| Crystal | Space group | Functional | Density of states within about 0.4 eV of the Fermi level [states/eV per atom] |
|---|---|---|---|
| TaNbCN | I-4m2, no. 119 | GGA-PBEsol | 0.394 |
| Hf2TiCN2 | P3m1, no. 156 | GGA-PBEsol | 0.304 |